r2SCAN+rVV10 on rev-vdW-DF2 geometries predicts that an ordered monolayer of the amine C4H11N (R-NH2 → RNH2*, R = butyl) on clean copper (100) surface (remark: not checked against measurements; a small difference, which magnifies errors; at one density or more, not every molecule is bonded to the surface) has a ΔE per added molecule (3.94 → 4.51 molecules/nm², ΔE < 0 favorable) of -0.3 eV and a ΔE per added molecule (4.51 → 5.26 molecules/nm², ΔE < 0 favorable) of -0.6 eV.

optB88-vdW//r2SCAN+rVV10 gives an inhibitor layer of pyridine (bound by pyridine + H* → C5H6N*) on native oxide of tungsten, modeled as amorphous WO3 with 4.1 OH per nm² (A = 1.46 nm² per cell) (remark: r2SCAN+rVV10 missed its lab check on layers' densities and losses; one more molecule would fit; one patch of a glass that a learned potential made; this layer may not form) a coverage-dependent reaction energy per added molecule (0.7 to 1.4 molecules per nm²) of -1.16 eV and a coverage-dependent reaction energy per added molecule (1.4 to 2 molecules per nm²) of -0.86 eV.

optB88-vdW on rev-vdW-DF2 geometries predicts that an ordered monolayer of the amine C18H39N (R-NH2 → RNH2*, R = octadecyl) on pristine α-Al2O3(0001) (remark: not checked against measurements; a small difference, which magnifies errors) has a ΔE per added molecule (2.56 → 3.41 molecules/nm², ΔE < 0 favorable) of -3.7 eV and a ΔE per added molecule (3.41 → 5.11 molecules/nm², ΔE < 0 favorable) of -2.8 eV.

optB88-vdW//r2SCAN+rVV10 gives an inhibitor layer of (dimethylamino)trimethylsilane (bound by SiMe3(NMe2) + H* → SiC3H9* + C2H7N) on disordered RuO2 layer on Ru(0001), with 3.8 OH per nm² (a model of ruthenium's native oxide) (A = 1.57 nm² per cell) (remark: r2SCAN+rVV10 missed its lab check on layers' densities and losses; its electronic state is in doubt; one patch of a glass that a learned potential made) a coverage-dependent reaction energy per added molecule (0 to 0.6 molecules per nm²) of -1.10 eV, a coverage-dependent reaction energy per added molecule (0.6 to 1.3 molecules per nm²) of -1.16 eV, a coverage-dependent reaction energy per added molecule (1.3 to 1.9 molecules per nm²) of -1.05 eV, a coverage-dependent reaction energy per added molecule (1.9 to 2.5 molecules per nm²) of -0.64 eV and a coverage-dependent reaction energy per added molecule (2.5 to 3.2 molecules per nm²) of 0.81 eV.

optB88-vdW//r2SCAN+rVV10 predicts that an inhibitor layer of ethanol (bound by EtOH → C2H5O* + ½ H2) on pristine Ru(0001) (A = 1.57 nm² per cell) (remark: r2SCAN+rVV10 missed its lab check on layers' densities and losses) has a coverage-dependent reaction energy per added molecule (0 to 0.6 molecules per nm²) of -1.08 eV, a coverage-dependent reaction energy per added molecule (0.6 to 1.3 molecules per nm²) of -0.98 eV, a coverage-dependent reaction energy per added molecule (1.3 to 1.9 molecules per nm²) of -0.96 eV, a coverage-dependent reaction energy per added molecule (1.9 to 2.5 molecules per nm²) of -0.95 eV, a coverage-dependent reaction energy per added molecule (2.5 to 3.8 molecules per nm²) of -0.88 eV and a coverage-dependent reaction energy per added molecule (3.8 to 4.4 molecules per nm²) of -0.91 eV.

rev-vdW-DF2 predicts that an ordered monolayer of the thiol C8H18S (R-SH → RS* + H*, R = octyl, H* on a surface anion) on clean monoclinic ZrO2(-111) (remark: not checked against measurements; a small difference, which magnifies errors; at one density or more, protons moved, so the layer isn't quite the equation's product) has a ΔE per added molecule (2.25 → 4.51 molecules/nm², ΔE < 0 favorable) of -1.3 eV.

rev-vdW-DF2//r2SCAN+rVV10 predicts that an inhibitor layer of isopropanol (bound by iPrOH → C3H7O* + ½ H2) on pristine W(110) (A = 1.48 nm² per cell) (remark: r2SCAN+rVV10 missed its lab check on layers' densities and losses) has a coverage-dependent reaction energy per added molecule (4 to 4.7 molecules per nm²) of -0.42 eV.

RPBE//r2SCAN+rVV10 gives an inhibitor layer of bis(dimethylamino)dimethylsilane (bound by SiMe2(NMe2)2 → SiC6H17N2* + ½ H2) on bare Mo(110) (1.54 nm² cell) (remark: r2SCAN+rVV10 missed its lab check on layers' densities and losses; the full layer is bonded otherwise than a lone molecule) a coverage-dependent reaction energy per added molecule (1.3 to 2 molecules per nm²) of 1.95 eV.

r2SCAN+rVV10 gives an inhibitor layer of butanethiol (bound by BuSH + NH2* → C4H9S* + NH3) on α-cristobalite SiO2(101) with 4.9 NH2 per nm² (1.63 nm² cell) (remark: this method missed its lab check on layers' densities and losses; the slab has a lower form; this layer may not form) a coverage-dependent reaction energy per added molecule (0 to 0.6 molecules per nm²) of -0.20 eV, a coverage-dependent reaction energy per added molecule (0.6 to 1.2 molecules per nm²) of -0.23 eV, a coverage-dependent reaction energy per added molecule (1.2 to 1.8 molecules per nm²) of -0.25 eV, a coverage-dependent reaction energy per added molecule (1.8 to 2.5 molecules per nm²) of -0.10 eV, a coverage-dependent reaction energy per added molecule (2.5 to 3.1 molecules per nm²) of -0.20 eV and a coverage-dependent reaction energy per added molecule (3.1 to 3.7 molecules per nm²) of -0.26 eV.

optB88-vdW//r2SCAN+rVV10 gives an inhibitor layer of ethanol (bound by EtOH → C2H5O* + H*, opening a bond of the surface) on a-Si3N4 with an areal density of 4.3 per nm² for NH2 and 4.3 per nm² for NH (A = 1.16 nm² per cell) (remark: r2SCAN+rVV10 missed its lab check on layers' densities and losses; one patch of a glass that a learned potential made; sensitive to the site; the slab has a lower form; this layer may not form) a coverage-dependent reaction energy per added molecule (0 to 0.9 molecules per nm²) of -1.88 eV.

r2SCAN+rVV10 on rev-vdW-DF2 geometries predicts that an ordered monolayer of the carboxylic acid C12H24O2 (R-COOH → RCOO* + H*, R = undecyl, H* on a surface anion) on bare monoclinic HfO2(-111) (remark: not checked against measurements; a small difference, which magnifies errors) has a ΔE per added molecule (2.29 → 4.58 molecules/nm², ΔE < 0 favorable) of -2.6 eV.

r2SCAN+rVV10 gives an inhibitor layer of butylphosphonic acid (bound by BuPO3H2 → BuPO3H2*) on TiN(111) with a full monolayer of O at the next-layer N lattice sites and 1/3 ML H bonded to O (A = 1.62 nm² per cell) (remark: this method missed its lab check on layers' densities and losses) a coverage-dependent reaction energy per added molecule (0 to 0.6 molecules per nm²) of -1.58 eV, a coverage-dependent reaction energy per added molecule (0.6 to 1.2 molecules per nm²) of -1.97 eV, a coverage-dependent reaction energy per added molecule (1.2 to 1.8 molecules per nm²) of -1.78 eV, a coverage-dependent reaction energy per added molecule (1.8 to 2.5 molecules per nm²) of -2.01 eV, a coverage-dependent reaction energy per added molecule (2.5 to 3.1 molecules per nm²) of -1.72 eV and a coverage-dependent reaction energy per added molecule (3.1 to 3.7 molecules per nm²) of -1.95 eV.

optB88-vdW on rev-vdW-DF2 geometries predicts that an ordered monolayer of the thiol C8H18S (R-SH → RS* + H*, R = octyl, H* on a surface anion) on bare rutile TiO2(110) (remark: not checked against measurements; sensitive to the slab's thickness; a small difference, which magnifies errors; at one density or more, protons moved, so the layer isn't quite the equation's product) has a ΔE per added molecule (2.61 → 3.49 molecules/nm², ΔE < 0 favorable) of -1.8 eV.

optB88-vdW on rev-vdW-DF2 geometries predicts that an ordered monolayer of the sulfonic acid C12H26O3S (R-SO3H → RSO3* + ½ H2, R = dodecyl) on clean cobalt (0001) surface (remark: not checked against measurements; a small difference, which magnifies errors) has a ΔE per added molecule (3.17 → 3.81 molecules/nm², ΔE < 0 favorable) of -2.9 eV and a ΔE per added molecule (3.81 → 4.76 molecules/nm², ΔE < 0 favorable) of -3.0 eV.

optB88-vdW//r2SCAN+rVV10 gives an inhibitor layer of butanethiol (bound by BuSH + OH* → C4H9S* + H2O) on (0001) facet of hexagonal La2O3 bearing 10.0 hydroxyl (OH) groups per square nanometer (A = 1.20 nm² per cell) (remark: r2SCAN+rVV10 missed its lab check on layers' densities and losses; the slab has a lower form) a coverage-dependent reaction energy per added molecule (0 to 0.8 molecules per nm²) of -0.43 eV, a coverage-dependent reaction energy per added molecule (0.8 to 1.7 molecules per nm²) of -0.30 eV, a coverage-dependent reaction energy per added molecule (1.7 to 2.5 molecules per nm²) of -0.24 eV, a coverage-dependent reaction energy per added molecule (2.5 to 3.3 molecules per nm²) of -0.23 eV, a coverage-dependent reaction energy per added molecule (3.3 to 4.2 molecules per nm²) of -0.03 eV and a coverage-dependent reaction energy per added molecule (4.2 to 5 molecules per nm²) of -0.02 eV.

rev-vdW-DF2//r2SCAN+rVV10 predicts that an inhibitor layer of (dimethylamino)trimethylsilane (bound by SiMe3(NMe2) + H* → SiC3H9* + C2H7N) on hydroxylated wurtzite ZnO(0001), with 5.6 bridging OH per nm² (1.44 nm² cell) (remark: r2SCAN+rVV10 missed its lab check on layers' densities and losses; this layer may not form) has a coverage-dependent reaction energy per added molecule (0 to 0.7 molecules per nm²) of -0.89 eV, a coverage-dependent reaction energy per added molecule (0.7 to 1.4 molecules per nm²) of -0.93 eV, a coverage-dependent reaction energy per added molecule (1.4 to 2.1 molecules per nm²) of -1.01 eV, a coverage-dependent reaction energy per added molecule (2.1 to 2.8 molecules per nm²) of -1.08 eV and a coverage-dependent reaction energy per added molecule (2.8 to 3.5 molecules per nm²) of 0.91 eV.

rev-vdW-DF2 predicts that an ordered monolayer of the thiol C7H8S (R-SH → RS* + ½ H2, R = benzyl) on clean gold (111) surface (remark: not checked against measurements; without the metal adatoms that real thiolates bind; without the herringbone reconstruction; a small difference, which magnifies errors) has a ΔE per added molecule (3.43 → 3.92 molecules/nm², ΔE < 0 favorable) of -0.8 eV and a ΔE per added molecule (3.92 → 4.58 molecules/nm², ΔE < 0 favorable) of -1.5 eV.